Within r2SCAN+rVV10, CsLiZnTe₂ (cesium lithium zinc telluride) (I4̄m2, #119) is found to have a density of 4.98 g/cm³, an energy above competing phases of -39 meV/atom and a cohesive energy of 2.87 eV/atom.
spinel MgRh2O4 (Fd-3m) was studied in hybrid DFT (HSE06), where its calculated band gap equals 3.10 eV.
YZr5O12 (P1) was studied in DFT (r2SCAN), where its volume equals 11.8 Å³/atom.
The (010) face of Ti₃AlO (titanium aluminum oxide) (Cmcm, #63) was studied in DFT (r2SCAN), where its surface energy equals 2.04 J/m2.
Y4Ni3Zn (Pmm2) was studied in DFT (r2SCAN), where its density equals 5.96 g/cm³, its energy above competing phases equals 16 meV/atom, its cohesive energy equals 4.35 eV/atom and its states at Fermi level equals 0.68 per eV per atom.
Within DFT (r2SCAN), Ga₂SiSe (I4̄2d, #122) is found to have a bulk modulus of 64 GPa.
Within r2SCAN+rVV10, Li₄BaAs₂ (lithium barium arsenide) (R3̄m, #166) is found to have a density of 3.65 g/cm³, an energy above competing phases of -13 meV/atom and a cohesive energy of 3.11 eV/atom.
BeSiAsP (I2₁2₁2₁, #24) was studied in DFT (r2SCAN), where its formation energy equals -0.37 eV/atom.
Within DFT (r2SCAN), MnRuAs₄ (manganese ruthenium arsenide) (P2/m, #10) is found to have a volume of 17.2 Å³/atom.
Within r2SCAN+rVV10, La₄AsTe₃ (Cmmm, #65) is found to have a density of 6.43 g/cm³, an energy above competing phases of 3 meV/atom, a cohesive energy of 5.31 eV/atom and a states at Fermi level of 0.51 per eV per atom.
The (100) face of SrCaSi (strontium calcium silicide) (Pnma, #62) was studied in DFT (r2SCAN), where its ionization potential equals 2.23 eV.
The (211) face of V₃Zn₂N (vanadium zinc nitride) (P4₁32, #213) was studied in DFT (r2SCAN), where its surface energy equals 2.63 J/m2.
Within r2SCAN+rVV10, Cu₂CdSnTe₂Se₂ (C2, #5) is found to have a volume of 26.9 Å³/atom.
DyPdSb (P63mc) was studied in DFT (r2SCAN), where its density equals 9.65 g/cm³, its energy above competing phases equals 63 meV/atom and its states at Fermi level equals 0.07 per eV per atom.
Within DFT (r2SCAN), 312 MAX phase Ti₃SnC₂ is found to have a shear modulus of 123 GPa and a Young's modulus of 297 GPa. In experiments on Ti3SnC2 (P63/mmc), the Young's modulus is 245 GPa (312 MAX phase, polycrystal, 298 K, nanoindentation).
Within r2SCAN+rVV10, Cd3BeTe4 (P-43m) is found to have a bulk modulus of 46 GPa.